Simulation summary

CCSD(T)//ωB97X-D3(BJ) run on the gas-phase dissociative ionization e⁻ + GaH3(AsH3) → GaH2(AsH3)⁺ + H + 2 e⁻ (remark: not checked against measurements) finished: 0 K thermochemical limit for the reaction = 9.41 eV
CCSD(T)//ωB97X-D3(BJ) run on the gas-phase ion-pair formation e⁻ + WCl2Br → WClBr⁺ + Cl⁻ + e⁻ (remark: not checked against measurements) finished: 0 K thermochemical limit for the reaction = 8.75 eV
B2GP-PLYP-D3(BJ)//ωB97X-D3(BJ) run on reaction RuF3(OH)(g) + e⁻ → RuF3(g) + OH⁻(g) (remark: not checked against measurements; a ground state's spin is unsure) finished: 0 K thermochemical limit for the reaction = 1.02 eV
PBE0-D3(BJ)//ωB97X-D3(BJ) run on gas-phase dissociative ionization e⁻ + Ni(CO)2(PMe3) → Ni(CO)(PMe3)⁺ + CO + 2 e⁻ (remark: not checked against measurements; the double hybrid and the other functionals disagree) finished: 0 K thermochemical limit for the reaction = 7.60 eV
r2SCAN-D4//ωB97X-D3(BJ) run on gas-phase dissociative ionization e⁻ + InMe3(PH3) → InMe3 + PH3⁺ + 2 e⁻ (remark: not checked against measurements) finished: 0 K thermochemical limit for the reaction = 10.00 eV
ωB97M-V//ωB97X-D3(BJ) run on loss of a neutral W atom on electron ionization of gaseous W(NH2) to leave NH2⁺ and 2 free electrons (remark: not checked against measurements; includes a large, rough spin-orbit shift; a ground state's spin is unsure) finished: 0 K thermochemical limit for the reaction = 15.08 eV
CCSD(T)//ωB97X-D3(BJ) run on gas-phase dissociative ionization e⁻ + Si(NMe2)(OH) → Si(OH) + NMe2⁺ + 2 e⁻ (remark: not checked against measurements; a ground state's spin is unsure; the ion is taken intact, though it has a lower isomer) finished: 0 K thermochemical limit for the reaction = 13.00 eV
CCSD(T)//ωB97X-D3(BJ) run on gas-phase DI channel e⁻ + BiBr2 → 2e⁻ + BiBr⁺ + Br (remark: not checked against measurements) finished: 0 K thermochemical limit for the reaction = 10.18 eV
r2SCAN-D4//ωB97X-D3(BJ) run on gas-phase dissociative ionization e⁻ + InMe2(dmp) → InMe2 + dmp⁺ (rearranged) + 2 e⁻, dmp: 3-dimethylaminopropyl (remark: not checked against measurements) finished: 0 K thermochemical limit for the reaction = 8.07 eV
r2SCAN-D4//ωB97X-D3(BJ) run on electron-attachment-induced cleavage of vapor-phase WCl4 into neutral WCl3 and the atomic chlorine anion (remark: not checked against measurements) finished: 0 K thermochemical limit for the reaction = 0.45 eV
ωB97M-V//ωB97X-D3(BJ) run on electron-attachment-induced OH loss from gas-phase HfCl(OH) giving HfCl⁻ (remark: not checked against measurements; the spin-orbit correction may lower a closed shell slightly too much) finished: 0 K thermochemical limit for the reaction = 5.44 eV
B2GP-PLYP-D3(BJ)//ωB97X-D3(BJ) run on gas-phase DI channel e⁻ + SbH2(NH2) → 2e⁻ + SbH(NH2)⁺ + H (remark: not checked against measurements) finished: 0 K thermochemical limit for the reaction = 9.78 eV
r2SCAN-D4//ωB97X-D3(BJ) run on gas-phase ion-pair formation e⁻ + GeH(OMe) → Ge(OMe)⁺ + H⁻ + e⁻ (remark: not checked against measurements) finished: 0 K thermochemical limit for the reaction = 8.72 eV
ωB97M-V//ωB97X-D3(BJ) run on gas-phase electron-impact dissociative ionization SiO(OH)2 + e⁻ → OH⁺ + SiO(OH) + 2e⁻ (remark: not checked against measurements) finished: 0 K thermochemical limit for the reaction = 18.38 eV
CCSD(T)//ωB97X-D3(BJ) run on gas-phase dissociative ionization e⁻ + MoCp(CO) → MoCp + CO⁺ + 2 e⁻ (remark: not checked against measurements; some of this molecule's thresholds have a large triples correction; a ground state's spin is unsure) finished: 0 K thermochemical limit for the reaction = 16.27 eV
CCSD(T)//ωB97X-D3(BJ) run on the gas-phase dissociative ionization e⁻ + Rh(CO)(PH3) → Rh(CO) + PH3⁺ + 2 e⁻ (remark: not checked against measurements) finished: 0 K thermochemical limit for the reaction = 11.27 eV
r2SCAN-D4//ωB97X-D3(BJ) run on gas-phase dissociative electron attachment e⁻ + Zr(NH2)2(NMe2) → Zr(NH2)(NMe2) + NH2⁻ (remark: not checked against measurements; a ground state's spin is unsure) finished: 0 K thermochemical limit for the reaction = 3.85 eV
r2SCAN-D4//ωB97X-D3(BJ) run on gas-phase dissociative ionization e⁻ + GeMe3(OSiH3) → GeMe2(OSiH3)⁺ + CH3 + 2 e⁻ (remark: not checked against measurements) finished: 0 K thermochemical limit for the reaction = 9.74 eV
PBE0-D3(BJ)//ωB97X-D3(BJ) run on gas-phase dissociative electron attachment e⁻ + BHMe2 → BMe2⁻ + H (remark: not checked against measurements) finished: 0 K thermochemical limit for the reaction = 4.34 eV
B2GP-PLYP-D3(BJ)//ωB97X-D3(BJ) run on gas-phase dissociative ionization e⁻ + SnH2(PMe3) → SnH2⁺ (as loosely held pieces) + PMe3 + 2 e⁻ (remark: not checked against measurements) finished: 0 K thermochemical limit for the reaction = 8.89 eV
PBE0-D3(BJ)//ωB97X-D3(BJ) run on the gas-phase ion-pair formation e⁻ + SnCpCl3 → SnCpCl2⁺ + Cl⁻ + e⁻ (remark: not checked against measurements) finished: 0 K thermochemical limit for the reaction = 7.37 eV
B2GP-PLYP-D3(BJ)//ωB97X-D3(BJ) run on gas-phase dissociative ionization e⁻ + Mo(allyl)(CO) → Mo(allyl) + CO⁺ + 2 e⁻ (remark: not checked against measurements; a ground state's spin is unsure; spin-contaminated) finished: 0 K thermochemical limit for the reaction = 15.81 eV
PBE0-D3(BJ)//ωB97X-D3(BJ) run on electron-impact fragmentation of Fe(PF3)3 gas into the positive ion Fe(PF3)2⁺ and the negative ion PF3⁻ (remark: not checked against measurements) finished: 0 K thermochemical limit for the reaction = 8.02 eV
CCSD(T)//ωB97X-D3(BJ) run on gas-phase dissociative ionization e⁻ + PO(OMe) → PO⁺ + OCH3 + 2 e⁻ (remark: not checked against measurements) finished: 0 K thermochemical limit for the reaction = 12.68 eV
B2GP-PLYP-D3(BJ)//ωB97X-D3(BJ) run on gas-phase ion-pair formation e⁻ + BMe2(StBu) → BMe2⁺ + StBu⁻ + e⁻ (remark: not checked against measurements) finished: 0 K thermochemical limit for the reaction = 8.47 eV
CCSD(T)//ωB97X-D3(BJ) run on electron-impact fragmentation of B(SiCl3)Cl2 gas into the positive ion BCl2⁺ and the negative ion SiCl3⁻ (remark: not checked against measurements) finished: 0 K thermochemical limit for the reaction = 8.20 eV
ωB97M-V//ωB97X-D3(BJ) run on gas-phase DEA reaction e⁻ + AuI → Au⁻ + I (remark: not checked against measurements; includes a large, rough spin-orbit shift) finished: 0 K thermochemical limit for the reaction = 0.37 eV
r2SCAN-D4//ωB97X-D3(BJ) run on dissociative ionization channel e⁻ + Ir(SiH3)(CO) → Ir(SiH3)⁺ + CO + 2e⁻ (gas phase, rearranged cation) (remark: not checked against measurements) finished: 0 K thermochemical limit for the reaction = 9.95 eV
CCSD(T)//ωB97X-D3(BJ) run on gas-phase dissociative ionization e⁻ + toluene → Ph⁺ + CH3 + 2 e⁻ finished: 0 K thermochemical limit for the reaction = 12.62 eV
ωB97M-V//ωB97X-D3(BJ) run on gas-phase ion-pair formation e⁻ + Fe(chd)(CO)2 → Fe(CO)2⁻ + chd⁺ + e⁻, chd: 1,3-cyclohexadiene (remark: not checked against measurements; the double hybrid and the other functionals disagree; a ground state's spin is unsure; spin-contaminated) finished: 0 K thermochemical limit for the reaction = 8.79 eV
ωB97M-V//ωB97X-D3(BJ) run on gas-phase dissociative ionization e⁻ + EtCp → C7H8 (SMILES CCC1=CC=C[C]1) + H⁺ + 2 e⁻, parent molecule: ethylcyclopentadienyl radical (remark: not checked against measurements) finished: 0 K thermochemical limit for the reaction = 18.36 eV
CCSD(T)//ωB97X-D3(BJ) run on gas-phase ion-pair formation e⁻ + Ta(NEt2) → Ta⁻ + NEt2⁺ (rearranged) + e⁻ (remark: not checked against measurements; an atom's spin-orbit lowering may be too small) finished: 0 K thermochemical limit for the reaction = 8.67 eV